| formula | space group | case | functional | result |
|---|---|---|---|---|
| IrHfGe (100) surface | Pnma | 12.9 Å thick | DFT-PBEsol | E<sub>vac</sub> − E<sub>F</sub> 3.4 eV |
| RuPt | P4/nmm | - | WC | density of states N(E) averaged over approximately E<sub>F</sub> ± 0.2 eV 0.884 states/eV per atom; mean magnitude of the group velocity on the Fermi surface 5.165 10⁵ m/s |